DFT results

reaction Mo(CH2CHCH2)Cp(CO)2* → MoCp(CO)2* + CH2CHCH2* on Mo(321) | RPBE//rev-vdW-DF2 (remark: the barrier may be far too high, as the path may not begin at the reactant's lowest pose; no saddle was found on the path) | maximum energy along the proposed reaction path, relative to the adsorbed reactant 0.26 eV | E<sub>a</sub>,app along the proposed path (gas-phase reactant as reference) -2.09 eV
reaction Al(C<sub>2</sub>H<sub>5</sub>)<sub>2</sub>I(a) → Al(C<sub>2</sub>H<sub>5</sub>)<sub>2</sub>(a) + I(a) on Al-terminated γ-TiAl(110) | rev-vdW-DF2 (remark: this method missed its lab check; no saddle was found on the path; a reactant or product has no intact minimum; further bonds break past the saddle) | maximum energy along the proposed reaction path, relative to the adsorbed reactant 0.00 eV | E<sub>a</sub>,app along the proposed path (gas-phase reactant as reference) -1.48 eV
surface step Mo(CH<sub>3</sub>NCH<sub>2</sub>)(ads) → Mo(ads) + CH<sub>3</sub>NCH<sub>2</sub>(ads) on tetragonal-phase MoSi<sub>2</sub>(112) with Si termination | optB88-vdW//rev-vdW-DF2 (remark: the same calculation in rev-vdW-DF2 missed its lab check; no saddle was found on the path) | maximum energy along the proposed reaction path, relative to the adsorbed reactant 1.39 eV
the reaction RhCl(CO)2* → Rh(CO)2* + Cl* on Rh(111) precovered with 6.0 Cl per nm², 1.01 nm² cell | optB88-vdW//rev-vdW-DF2 (remark: the same calculation in rev-vdW-DF2 missed its lab check on clean surfaces' barriers; an adsorbed state may be short-lived; no saddle, and the path may rise further) | maximum energy along the proposed reaction path, relative to the adsorbed reactant 2.15 eV
the reaction CHCCH* → CHC* + CH* on Ru(10-11) | rev-vdW-DF2 (remark: this method missed its lab check; no saddle, as the path falls straight to the products) | maximum energy along the proposed reaction path, relative to the adsorbed reactant 0.76 eV